DFT results

r2SCAN+rVV10 predicts that Fm-3m lead selenide (100) covered by P-4m2 InGaP2(100) [zincblende (110)] has a separation work of 0.49 J/m², a shortest nearest-neighbor distance across the interface of 2.71 angstrom and a dipole potential step across the interface of 0.53 eV.